Computed values

DD-r2SCANH with spin-orbit coupling predicts that HgIn2GaSnP5 (C2221) has an excess of the least direct gap over the band gap by DD-r2SCANH of 0.00 eV.

DD-r2SCANH with spin-orbit coupling predicts that lanthanum oxycyanamide (Cmce) has an excess of the least direct gap over the band gap by DD-r2SCANH of 0.08 eV.

DD-r2SCANH with spin-orbit coupling gives LiSbO3 (R-3) an excess of the least direct gap over the band gap by DD-r2SCANH of 0.19 eV.

DD-r2SCANH with spin-orbit coupling gives Rb3BAs2 (Immm) an excess of the least direct gap over the band gap by DD-r2SCANH of 0.40 eV.

DD-r2SCANH with spin-orbit coupling gives Cs2MgBr4 (Pnma) an excess of the least direct gap over the band gap by DD-r2SCANH of 0.00 eV.

DD-r2SCANH with spin-orbit coupling gives disodium ditungstate (Cmc21) an excess of the least direct gap over the band gap by DD-r2SCANH of 0.27 eV.

DD-r2SCANH with spin-orbit coupling gives Sn2(BF4)F3 (Pnma) an excess of the least direct gap over the band gap by DD-r2SCANH of 0.02 eV.

DD-r2SCANH with spin-orbit coupling predicts that ordered BeSiSb0.5As1.5 (C2) has an excess of the least direct gap over the band gap by DD-r2SCANH of 0.00 eV.

DD-r2SCANH with spin-orbit coupling gives Cd2InGaGe2N6 (I-42d) an excess of the least direct gap over the band gap by DD-r2SCANH of 0.00 eV.

DD-r2SCANH with spin-orbit coupling predicts that ZrTeO5 (C2/c) has an excess of the least direct gap over the band gap by DD-r2SCANH of 0.45 eV.

DD-r2SCANH with spin-orbit coupling predicts that WTeSe (P63mc) has an excess of the least direct gap over the band gap by DD-r2SCANH of 0.28 eV.

DD-r2SCANH with spin-orbit coupling predicts that GeSi35C36 (P3m1) has an excess of the least direct gap over the band gap by DD-r2SCANH of 1.69 eV.

DD-r2SCANH with spin-orbit coupling predicts that BaPbHf2O6 (Fm-3m) has an excess of the least direct gap over the band gap by DD-r2SCANH of 0.00 eV.

DD-r2SCANH with spin-orbit coupling gives K2ZnH4 (Pnma) an excess of the least direct gap over the band gap by DD-r2SCANH of 0.05 eV.

DD-r2SCANH with spin-orbit coupling gives potassium triniobate (P21/m) an excess of the least direct gap over the band gap by DD-r2SCANH of 0.32 eV.

DD-r2SCANH gives alpha-NaAlO2 (R-3m) an excess of the least direct gap over the band gap by DD-r2SCANH of 0.00 eV.

DD-r2SCANH with spin-orbit coupling predicts that OsSi4P4 (P1) has an excess of the least direct gap over the band gap by DD-r2SCANH of 0.55 eV.

DD-r2SCANH with spin-orbit coupling predicts that AgCu2TaTe2S2 (P2) has an excess of the least direct gap over the band gap by DD-r2SCANH of 0.53 eV.

DD-r2SCANH with spin-orbit coupling gives LaAgAlTaO6 (F-43m) an excess of the least direct gap over the band gap by DD-r2SCANH of 0.45 eV.

DD-r2SCANH with spin-orbit coupling gives ordered AgAlTe1.5S0.5 (C2) an excess of the least direct gap over the band gap by DD-r2SCANH of 0.00 eV.

DD-r2SCANH with spin-orbit coupling predicts that ordered MgTe0.25Se0.75 (R-3m) has an excess of the least direct gap over the band gap by DD-r2SCANH of 1.00 eV.

DD-r2SCANH with spin-orbit coupling gives BeSnF6 (R-3) an excess of the least direct gap over the band gap by DD-r2SCANH of 0.03 eV.

DD-r2SCANH with spin-orbit coupling gives α-germanium(II) sulfide an excess of the least direct gap over the band gap by DD-r2SCANH of 0.53 eV.

DD-r2SCANH with spin-orbit coupling predicts that Ca2SnSe3 (C2/c) has an excess of the least direct gap over the band gap by DD-r2SCANH of 0.00 eV.

DD-r2SCANH with spin-orbit coupling predicts that SiTe4O4F20 (I-4) has an excess of the least direct gap over the band gap by DD-r2SCANH of 0.00 eV.

DD-r2SCANH with spin-orbit coupling gives Al3NbO4(PO4)2 (C2221) an excess of the least direct gap over the band gap by DD-r2SCANH of 0.00 eV.

DD-r2SCANH with spin-orbit coupling predicts that AgMgGaSe3 (Cm) has an excess of the least direct gap over the band gap by DD-r2SCANH of 0.05 eV.

DD-r2SCANH with spin-orbit coupling predicts that GaAl6Sb7 (P63) has an excess of the least direct gap over the band gap by DD-r2SCANH of 0.00 eV.

DD-r2SCANH with spin-orbit coupling predicts that rubidium dititanate (Cmce) has an excess of the least direct gap over the band gap by DD-r2SCANH of 0.06 eV.

DD-r2SCANH with spin-orbit coupling gives monoclinic lanthanum orthoniobate an excess of the least direct gap over the band gap by DD-r2SCANH of 0.07 eV.

DD-r2SCANH with spin-orbit coupling gives Cu(N2)(AsF6) (P212121) an excess of the least direct gap over the band gap by DD-r2SCANH of 0.01 eV.

DD-r2SCANH with spin-orbit coupling gives ordered Mg0.5Cd0.5PS3 (C2) an excess of the least direct gap over the band gap by DD-r2SCANH of 0.33 eV.